Simulation summary

| crystal | space group | method | remark | alloy formation enthalpy from the R-3m parent compounds AgInSe2 and AgInTe2 [meV per atom] |
|---|---|---|---|---|
| AgInTeSe | P1 | hybrid DFT (HSE06) | doubtful: it includes the strain energy of another functional's geometry | 11.21 |
| Ag3In3Te5Se | Cm | optB88-vdW | doubtful: it includes the strain energy of another functional's geometry | 5.260 |